Computed values

binary-encounter-Bethe (BEB) theory on G0W0 levels//ωB97X-D3(BJ) gives gaseous AlMe(iBu) (name: isobutyl(methyl)aluminium) (remark: not checked against measurements) a rate coefficient for ionization by electron impact (Maxwell–Boltzmann distribution, k_BT_e = 2 eV) of 9.7e-16 m³/s, a rate coefficient for ionization by electron impact (Maxwell–Boltzmann distribution, k_BT_e = 3 eV) of 5.8e-15 m³/s, a rate coefficient for ionization by electron impact (Maxwell–Boltzmann distribution, k_BT_e = 5 eV) of 3.2e-14 m³/s and a rate coefficient for ionization by electron impact (Maxwell–Boltzmann distribution, k_BT_e = 10 eV) of 1.5e-13 m³/s. rev-vdW-DF2 predicts that a single H-WTe2 sheet on a polar single sheet of Ga2S3 in the α-In2Se3 structure type (1×1 on 1×1 cells, the polar layer strained to fit, as the polar layer's dipole switches from away from H-WTe2 to toward it) (remark: not checked against measurements; rough, as the gap is nearly or fully closed) has a change in electrostatic potential discontinuity (vacuum above the slab minus vacuum below it) of 2.652 V, a change in the valence band offset (H-WTe2's edge minus the polar layer's) of -1.216 eV, a change in the conduction band offset (H-WTe2's edge minus the polar layer's) of -1.113 eV and a change in the mean electrostatic potential at H-WTe2's atoms relative to the polar layer's of 1.197 V. r2SCAN+rVV10 on r2SCAN geometries gives an extra Co atom in amorphous sp²-bonded BN (mean over cells' lowest sites) (remark: not checked against measurements; the glass is a bond-switching model) a (+2/+1) thermodynamic transition level above the valence band edge of 0.61 eV. DFT-LDA gives P42/nmc tetragonal ZrO2:(Y,Cl), Y on 3.12% of cation sites, Cl on 1.56% of anion sites (stress-free, one quasi-random Zr31YO63Cl cell) (remark: not checked against measurements) a shortest axis of the pseudocubic unit cell of 5.064 angstrom, an intermediate pseudocubic lattice constant of 5.067 angstrom and a longest pseudocubic axis of 5.156 angstrom. r2SCAN-D4//ωB97X-D3(BJ) gives the gas-phase dissociative electron attachment e⁻ + InCl2(hfac) → InCl(hfac) + Cl⁻ (hfac: hexafluoroacetylacetonato) (remark: not checked against measurements) a thermodynamic threshold (T = 0 K) of 0.22 eV. r2SCAN+rVV10//rev-vdW-DF2 gives Al(dmap)Cl2 adsorbed on Al-terminated NiAl(100) (dmap: 1-dimethylamino-2-propoxide) (remark: the same calculation in rev-vdW-DF2 missed its lab check on binding energies) a harmonic free energy of adsorption at 10 Pa and 200 °C of -1.40 eV, a harmonic free energy of adsorption at 10 Pa and 300 °C of -1.10 eV and a harmonic free energy of adsorption at 10 Pa and 400 °C of -0.81 eV. DFT (r2SCAN) predicts that an O atom (bonded to 2 In and 2 Ga at 1.88 to 2.35 Å) in amorphous ternary oxide containing indium and gallium in a mole ratio of 1 to 1 (defect-free, quenched sample 6) (remark: such values missed their lab check; a learned potential made the glass) has a ¹⁷O quadrupole coupling C_Q (eQV_zz/h) of -2.11 MHz and an EFG asymmetry parameter η of 0.75. RPBE//r2SCAN+rVV10 predicts that the etch step (*Si)Si(OH)3 + OH(g) → *Si• + Si(OH)4(g) (OH• breaking the last Si-Si back bond; once the site has reacted with 2 H2O) on mono-H-terminated Si(110), one H per top-layer Si (1.25 nm² cell) (remark: not checked against measurements) has a reaction energy ΔE = E(separated products) − E(separated reactants) of -5.37 eV. RPBE on r2SCAN+rVV10 geometries predicts that a ferroelectric Pca2_1 HfO2(001) film sandwiched between Rh(110) electrodes under short-circuit conditions (8 cation planes thick, fcc Rh strained to fit the film, abrupt single-domain model, polarization counted from cubic fluorite, polarized from bottom to top, with one O moved from the film's outermost layer into the electrode at the top interface, one per 79 Å², neutral cell) (remark: the same calculation in r2SCAN+rVV10 missed its lab check; includes a slide or shear of the stack) has an energy to transfer that O atom into the electrode of 3.93 eV. r2SCAN+rVV10 gives the etch step *Al + *OH + HF(g) + NH3(g) → *Al-F + H2O(g) + NH3(g) (HF turning OH into H2O, with NH3 as the proton's relay) on hydroxylated alpha-phase Al2O3(1-102) carrying 4.1 on-top OH and 4.1 bridging OH per nm² (1.22 nm² cell) (remark: the saddle covers only a later part of the step) a μ⊥(TS) − μ⊥(initial surface) per cell, positive toward the vacuum of 0.11 e Å. hybrid DFT (HSE06) predicts that the N_i defect in bixbyite In2O3 (No. 206) (net spin 1 μB at charge +2 and 2 μB at charge +1) has a (+2/+1) thermodynamic transition level above the valence band edge of 2.11 eV and a (+2/+1) thermodynamic transition level below the conduction band edge of 0.50 eV. r2SCAN ΔSCF on r2SCAN+rVV10 geometries predicts that a surface Hf atom (bonded to 6 O, and to N of the adsorbate; 1.5 Å below the adsorbate-free surface's top heavy atom) beside reacted Al(NMe2)3 (turned into C6H19AlN3 (with H from the slab, on Hf and O)) on am-HfO2 with a surface OH concentration of 6.7 per nm² (coverage 0.84 per nm²) (remark: its lab check passed, but had no case like this; one small patch, and a learned potential made the glass; its calibration, in a metal, may not carry over; other products may be lower; less sure for a transition metal in a compound) has an EB(Hf 4f7/2) (adsorbate-free surface E_vac = 0, calibrated to one experimental line) of 21.11 eV. LAK on r2SCAN geometries gives an O atom (bonded to 3 Ga; 3.85 Å from the defect) at an O vacancy holding one H (charge -1; as H on metal; the missing O was bonded to 3 Ga; nearest metals Ga at 1.7 Å, Ga at 1.7 Å, Ga at 2.0 Å, Ga at 3.3 Å and Ga at 3.3 Å) in Ga2O3 (amorphous) (remark: such values missed their lab check; a learned potential made the glass; metals trap two of the electrons) a ¹⁷O quadrupole coupling C_Q (eQV_zz/h) of 5.04 MHz. LC-ωPBE-D3(BJ)/SMD//B3LYP-D4 with no outer waters predicts that the complexation of aqueous Zr(OH)4(H2O)2 by C7H5NO4 to form Zr(C7H3NO4)(OH)2(H2O)2 plus 2 H2O (ligand, in any protonation state: dipicolinate) (remark: not checked against measurements, and ωB97M-V/SMD's mean absolute error on binding constants is 9.3 log units) has a base-10 logarithm of the equilibrium constant at 25 °C of 19.8. DFT (r2SCAN) predicts that a Ga atom (bonded to 4 O; 3.20 Å from the defect) at interstitial H (charge +1; as a hydroxyl; nearest metals Ga at 2.4 Å, Zn at 2.6 Å, Zn at 2.9 Å, Ga at 3.2 Å and Zn at 3.2 Å) in amorphous ternary oxide containing gallium and zinc in a mole ratio of 1 to 1 (remark: not checked against measurements; a learned potential made the glass; includes a lasting rearrangement of the glass; without the cell's charged background, about 0.2 eV higher per unit of positive charge; with the core hole its sign may differ) has an initial-state Ga 1s core-level binding energy shift relative to the Ga average in the defect-free film of -0.19 eV and a change in the atom's initial-state Ga 1s binding energy on introducing the defect of -0.02 eV. harmonic transition-state theory on RPBE//rev-vdW-DF2 gives SiCl3I* dissociation to SiCl3* and I* on C54-phase TiSi2(131) with mixed Si/Ti termination (indexed with a < b < c) (remark: it probably has a faster way to split) a log10 of the backward rate constant in site⁻¹ s⁻¹ at 300 °C and unit coverages of -0.2 and a log10 of the reactive sticking probability at 300 °C of 0.0.